According to r²SCAN, beta-N4Si3 (0001) (thickness t = 7.3 Å) (remark: doubtful: it includes the strain energy of another functional's geometry) has a γ_surf of 3.01 J/m2. In the lab, N4Si3 (phase not stated) shows a mean surface energy of 1.8 J/m² (clean powder surface).
At the GGA-PBE level, cubic AlAs4B3 [P-43m, #215] (remark: doubtful) shows a static dielectric constant ε0 of 11.4.
At the r2SCAN+rVV10 level, monoclinic Cu5Ni2 (100) [C2/m, #12] (thickness t = 12.4 Å) (remark: doubtful: it includes the strain energy of another functional's geometry) shows a γ_surf of 2.26 J/m2.
At the optB88-vdW level, tetragonal GeMoSi (100) [I4mm, #107] (thickness t = 4.9 Å) shows a workfunction of 4.91 eV.
At the WC level, a sheet of ZrSn2Se3S3 (remark: doubtful: it includes the strain energy of another functional's geometry) shows a formation energy per atom of -0.71 eV/atom.
According to HSE06@PBE, the (001) surface of monoclinic GaAlO3 [C2/m] (5.5 Å film) has an electron affinity (EA) of 4.45 eV.
According to PET-OMat-S+D3(BJ) (machine-learned potential), triclinic Cd4HgSSe5Zn [P1, #1] has a V/N of 27.2 Å^3/atom.
At the HSE06@PBE level, the (110) surface of cubic SrF2 [Fm-3m] (10.4 Å film) shows a computed E_gap of 7.42 eV.